Calculated properties

Task: estimate the PBE result for AlVZn2 (No. 123) (remark: without LO-TO splitting).
Answer: maximum zone-center phonon frequency (no LO-TO splitting) 327 cm⁻¹

Task: estimate the PBE result for F2HLi (No. 166) (remark: doubtful; without LO-TO splitting).
Answer: maximum zone-center phonon frequency (no LO-TO splitting) 1633 cm⁻¹